DFT results

With r2SCAN, we obtain for magnesium- and titanium-codoped wurtzite GaN, with 12.5% and 12.5% of cation sites occupied, respectively (0 GPa, one Ga36Mg6Ti6N48 quasirandom supercell, spatially uniform +P to −P switching through P6_3/mmc) (remark: the same calculation in r2SCAN+rVV10 missed its lab check; real films switch at far lower fields) an intrinsic coercive field from the maximum slope of the switching path, forward of 28.3 MV/cm and an E_c (intrinsic, max. path slope, backward) of 29.0 MV/cm.
Calculations on Sr-doped polar orthorhombic Hf0.5Zr0.5O2 (Pca2₁) with Sr on 3.12% of cation sites and charge-compensating vacancies on 1.56% of O sites (σ = 0, one Zr16Hf15SrO63 SQS supercell, coherent polarization reversal with polar/spacer layer exchange) with PBEsol (remark: the same calculation in r2SCAN+rVV10 missed its lab check; real films switch at far lower fields) yield an intrinsic coercive field from the maximum slope of the switching path, forward of 10.9 MV/cm and an E_c (intrinsic, max. path slope, backward) of 10.1 MV/cm.